Simulation summary

Crystal & System & Method & Remark & Solute–vacancy binding energy for an adjacent Cu vacancy (positive = attraction) [eV] \\
\hline
substitutional silver on an copper site in a-Cu₅₀Zr₅₀ & avg. over sites & RPBE on r²SCAN geometries & not checked against measurements; a learned potential made the glass; only 2 sites gave a value; sites were chosen for an easy hop of the host's atom & 0.10 \\